Calculated properties

We ran HSE06 on a lanthanum-on-zirconium substitution in O₄SiZr in I4₁/amd (charge 0, spin 1/2, about C1 symmetry, nucleus: O with 1 Si at 1.66 Å and 2 Zr at 2.21 to 2.30 Å, 2.27 Å from the atom with the most spin) (remark: the defect's images may have set the spin's place; the sign means little, as η is near 1) and found that its ¹⁷O NQCC is 4.12 MHz and its asymmetry parameter η is 0.90.

When gaseous GaMe2(nPr) (name: dimethyl(propyl)gallium) is calculated with binary-encounter-Bethe (BEB) theory on G0W0 levels//ωB97X-D3(BJ) (remark: not checked against measurements), the total ionization cross section at an incident electron energy of 10 eV is 0.134 Å², the total ionization cross section at an incident electron energy of 12 eV is 0.690 Å², the total ionization cross section at an incident electron energy of 15 eV is 2.66 Å², the total ionization cross section at an incident electron energy of 20 eV is 7.09 Å², the total ionization cross section at an incident electron energy of 30 eV is 13.2 Å² and the total ionization cross section at an incident electron energy of 50 eV is 18.0 Å².

When an isolated slab with 8 metal-atom layers built from bulk ferroelectric Pca21 ZrO₂ in the (011) orientation (polar axis along c, 2 O per surface replaced by 2 F each, per 38 Å² cell) is calculated with r²SCAN+rVV10 (remark: not checked against measurements; the bare film is only metastable; it may have no barrier to the lower form; only metastable), the ionization energy shift with respect to the bare film (referenced to the bulk band edge, average of both faces) is 3.34 eV.

We ran DD-r²SCAN on F on C's site next to a vacancy of C in 4H-SiC in P63mc (on the quasi-cubic site of C and the quasi-cubic site of C, net spin 0 μB at charge +3 and 1 μB at charge +2, in a metastable form at charge +3) (remark: such values missed their lab check) and found that its vertical emission energy for recombination of a conduction band electron with the defect in charge state +3 is 1.90 eV, its vertical defect-to-conduction-band transition energy, initial charge +2 is 3.05 eV, its photon energy of vertical emission on hole capture at charge +2, if radiative is 0.46 eV and its E_opt (vertical), hole photoionization to the valence band from charge +3 is 1.60 eV.

When a titanium-on-aluminum substitution in zinc-blende AlAs (charge +1, atom: As with 1 Ti at 2.47 Å and 3 Al at 2.49 to 2.50 Å, 2.5 Å from the defect) is calculated with r²SCAN ΔSCF (remark: such values missed their lab check; one k-point can split like atoms by about 0.3 eV), the binding-energy shift of the As 3d photoemission peak from its position in the defect-free material is 0.35 eV, the As 3d initial-state CLS vs. defect-free bulk is 0.46 eV and the final-state term of the As 3d CLS (referenced to the defect-free bulk) is -0.11 eV.

When the etch step (*O)3SiF + HCl(g) → (*O)2SiClF + *OH (HCl breaking the Si-O back bond; once the site has reacted with 1 HF) on bare α-quartz SiO2(0001), closed by siloxane bridges (1.44 nm² cell) is calculated with RPBE//r²SCAN+rVV10 (remark: not checked against measurements), the adsorption energy E_ads before reaction (negative = exothermic) is 0.05 eV, the reaction energy ΔEr (product relative to isolated reactants) is 1.08 eV and the ΔE_rxn (separated reactants → product, best site found) is 0.50 eV.

We ran optB88-vdW//rev-vdW-DF2 on H₂O₂(ads) → OOH(ads) + H(ads) on Ir(111) at a Cl precoverage of 7.8 nm⁻² (1.03 nm² surface supercell) (remark: the same calculation in rev-vdW-DF2 missed its lab check on clean surfaces' barriers; the layer rearranges into a higher form than its reference, and a lower one may exist; the search may have missed a lower arrangement of the layer; a reactant or product has no intact minimum) and found that its activation energy from the adsorbed reactant is 1.01 eV, its TS energy vs. gas-phase reactant is 0.35 eV and its transition-state energy relative to that on the clean surface, both referenced to the gas phase is 0.43 eV.

When the reaction of adsorbed NH₃ with adsorbed Cl to give adsorbed NH₂ and adsorbed HCl on Mo(321) pre-covered with 7.2 Cl atoms per nm² (1.11 nm² surface supercell) is calculated with harmonic transition-state theory on rev-vdW-DF2 (remark: this method missed its lab check on clean surfaces' barriers; the barrier may be too high, as the path starts above the reactants' lowest state; the layer rearranges into a higher form than its reference, and a lower one may exist), the log₁₀(k1/s⁻¹), forward step, per site with θ = 1 for each adsorbed reactant, T = 200 °C is -6.9, the log₁₀(k1/s⁻¹), forward step, per site with θ = 1 for each adsorbed reactant, T = 300 °C is -3.5, the log₁₀(k1/s⁻¹), forward step, per site with θ = 1 for each adsorbed reactant, T = 400 °C is -1.1 and the common logarithm of the rate constant of the back reaction in s⁻¹ per site, at 300 °C and unit coverages is 5.8.

We ran r²SCAN+rVV10 on initially bare GaAs(110), after adsorbing 6.7 HBr per nm² (1.35 nm² cell) (remark: a rebuilt layer, which a real surface needn't reach; this method missed its lab check on level shifts) and found that its surface-modification-induced change in vacuum level relative to the electrostatic potential at the slab center is -0.44 eV.

We ran LAK with a full core hole on r²SCAN geometries on an O atom (neighbours Ga at 1.81 Å (which has 4 O), In at 2.15 Å (6 O), In at 2.15 Å (6 O)) in In-Ga-O in the amorphous phase (In:Ga at. ratio 1:5) (defect-free quenched configuration #5, spectral broadening 1 eV, measured ZnO peak used as the energy calibration standard) (remark: such values missed their lab check; a learned potential made the glass) and found that its O K-edge XANES onset energy at σ = 0.25 Mb is 532.23 eV, its centroid energy of the O K-edge absorption spectrum between 528 and 548 eV is 538.32 eV, its E_peak (O K-edge XAS, peak 1 of 2) is 533.6 eV and its energy of the 2nd of 2 maxima in the oxygen K-edge X-ray absorption spectrum is 539.7 eV.

We ran r²SCAN+rVV10//rev-vdW-DF2 on the elementary step AlHCl* → AlCl* + H* on the Al/Cu-terminated θ-CuAl₂(101) surface (remark: the same calculation in rev-vdW-DF2 missed its lab check) and found that its activation energy from the adsorbed reactant is 0.24 eV.

When the recoil ejection of F from the surface of (110)-oriented aluminum with 2.2 × 10¹⁴ fluorine atoms/cm² added to its bare surface (T = 0 K, cell area A = 0.90 nm², E_recoil = 7.01 eV, outward and ⊥ surface, outermost F bound to 1 surface Al, single trajectory) is calculated with r²SCAN molecular dynamics, the E⊥(F) at t = 6.65 fs is 5.52 eV, the E⊥(F) at t = 14.4 fs is 3.90 eV, the E⊥(F) at t = 21.99 fs is 2.92 eV, the E⊥(F) at t = 32.55 fs is 2.20 eV, the E⊥(F) at t = 44.51 fs is 1.81 eV and the E⊥(F) at t = 55.23 fs is 1.63 eV.

When the band of the C-H stretch of CH3 bonded to N (the higher in wavenumber of 2 such; 2 modes per cell) at the reacting site after the step SiMe3(NMe2) → SiMe3* + NMe2* on bare W(110) surface (1.1 nm² supercell) is calculated with rev-vdW-DF2 (remark: such values missed their lab check in r2SCAN+rVV10; the product may have lower forms), the harmonic vibrational frequency (intensity-weighted average) is 2894 1/cm.

When F on O's site next to Y on Hf's site in HfZrO4 in Pc (polar orthorhombic phase, Hf and Zr in alternate (001) planes, charge -1, spin 1/2, on the O site with 1 Hf and 2 Zr at a mean 2.11 Å, about C1 symmetry, nucleus: Zr with 7 O at 2.07 to 2.21 Å, 3.31 Å from the atom with the most spin) is calculated with PBEsol on HSE06 geometries (remark: not checked against measurements; this charge is never the stable one), the CQ(⁹¹Zr) is 14.1 MHz.

When dissolved Au in W2C in P-31m (rich limits set by the pure elements or spontaneous vacancies, ignoring other compounds) is calculated with optB86b-vdW on r²SCAN geometries (remark: the same calculation in r2SCAN missed its lab check), the equilibrium activation energy for diffusion by the W vacancy mechanism, relative to its most stable site (W-rich limit) is 4.29 eV and the C-rich equilibrium activation enthalpy of diffusion via V_W, with its most stable site as the zero of energy is 4.21 eV.

When the dissociation of adsorbed Si₂H₆ into adsorbed SiH₃SiH₂ and H on the Br-covered, Si-terminated Mo₃Si(110) surface (7.4 Br nm⁻²) (1.35 nm² surface supercell) is calculated with RPBE//rev-vdW-DF2 (remark: the layer rearranges into a higher form than its reference, and a lower one may exist), the TS energy vs. gas-phase reactant is 1.91 eV.

We ran TASK on extra O atom at an interstitial site near the amorphous Al₂O₃/amorphous InGaZnO₄ interface (4.4 Å deep in the amorphous InGaZnO₄ measured from interface #1, number of bonds: 2 to O for charge +2 e, 2 to Ga and 1 to Zn for charge -2 e) (remark: one site in one model; the glass itself may hold the carrier; includes a wider rearrangement of the stack; the defect moves or rebonds away from this site; not converged with the cell's size; the same calculation in HSE06 missed its lab check) and found that its thermodynamic charge-state transition energy (0/-2) measured from the valence band top of amorphous InGaZnO₄ is 0.69 eV.

We ran B3LYP-D4/C-PCM on aqueous-phase scission of the silicon–tin bond in SiH₂(OH)-SnH₃ (a molecular model for SiGeSn) by the F⁻ ion (3 extra explicit H2O, [etchant] = 1 M, associative pathway) (remark: this method missed its lab check; rough, as its top isn't a saddle) and found that its free-energy increase ΔG at 25 °C between the two states identified by ωB97M-V as setting the barrier is 45.5 kJ/mol.

When a Ge vacancy (charge -1; spin moment 1 μB; 4.9 Å into the Si0.5Ge0.5 from the interface; nearest its centre are Si at 2.0 Å, Ge at 2.0 Å and Ge at 2.0 Å) in a stack of pseudomorphic Si0.5Ge0.5 on Si(001) is calculated with PBEsol on HSE06 geometries (remark: atoms' shifts narrowly missed their lab check; one small model of the interface), the defect-induced initial-state Ge 2p CLS of a single atom at 3.8 Å from the centre of the defect is -0.19 eV, the defect-induced ΔEB(Si 2p) (initial state, averaged over 2 atoms 3.9 Å from the defect center, lower of 2 distinct values there) is -0.32 eV, the change in Si 2p binding energy on introducing the defect (initial-state model, 3-atom average for the higher-valued of 2 kinds of site 3.9 Å from the defect centre) is -0.22 eV, the defect-induced Ge 2p core-level binding energy shift (initial-state approximation, mean of 2 atoms at 3.9 Å from the defect centre) is -0.29 eV and the defect-induced initial-state Si 2p CLS of a single atom at 4.4 Å from the centre of the defect is -0.17 eV.

When B penetration into NiSi(010) (Ni/Si termination) (b < a < c, 1.7×10¹⁴ B atoms/cm², inward from the best on-surface site to the best site in the top 2.15 Å) is calculated with r²SCAN+rVV10 + harmonic transition-state theory on rescaled rev-vdW-DF2 geometries and vibrations (remark: not checked against measurements), the log₁₀[k(200 °C)/s⁻¹] is -1.2, the log₁₀[k(300 °C)/s⁻¹] is 1.3 and the log₁₀[k(400 °C)/s⁻¹] is 3.0.

We ran r2SCAN on grain-boundary diffusion of interstitial N along the Σ5 (210)[001] STGB of CsCl-type RuAl (remark: not checked against measurements) and found that its migration barrier along [001] is 0.51 eV, its migration barrier along [12̄0] is 2.17 eV, its excess migration barrier over bulk for the easiest direction is -1.47 eV and its migration barrier in the easiest direction minus the bulk's, plus the segregation energy is -1.59 eV.

When Nb on Zn's site in zinc-blende ZnS in F-43m is calculated with HSE06, the lowest stable charge state is 0.00 e.

When an O atom (bonded to 3 Ga; 2.48 Å from the defect) at an O vacancy holding two H (charge +2; as one H on metal and a hydroxyl; the missing O was bonded to 2 In and 2 Ga; nearest metals Ga at 2.0 Å, In at 2.3 Å, Ga at 2.3 Å, In at 3.0 Å and In at 3.3 Å) in In-Ga-O in the amorphous phase (In:Ga at. ratio 1:1) is calculated with r2SCAN (remark: not checked against measurements; a learned potential made the glass; without the cell's charged background, about 0.2 eV higher per unit of positive charge; with the core hole its sign may differ), the O 1s XPS binding energy shift (initial-state approximation) referenced to the mean of all O sites in the defect-free film is 0.67 eV and the O 1s BE shift (initial state only, same atom, defective minus pristine) is 0.51 eV.

When the bond-cleaving attack of HF, accompanied by HCl, on the Si–N bond of the Si3N4 cluster model Si(OH)₃-NHSi(OH)₃ in water (3 additional explicit water molecules, 1 M preassociated etchant, associative pathway) is calculated with r²SCAN-D4/SMD//B3LYP-D4 (remark: this method missed its lab check), the Gibbs energy change ΔG for forming the prereaction complex from the separated reactants at 25 °C is 1.4 kJ/mol, the Gibbs free energy difference ΔG at 25 °C of transition state 1 (Si-F formation accompanied by H transfer) with respect to the sum of the isolated reactants is 8.9 kJ/mol, the ΔG of the adduct intermediate with respect to the separate reactants at 25 °C is -33.2 kJ/mol, the ΔG‡(TS2) with respect to the separated reactants for Si–N bond scission at 25 °C is -23.2 kJ/mol and the Gibbs energy ΔG of the post-reactive complex relative to the reactants at infinite separation (25 °C) is -83.1 kJ/mol.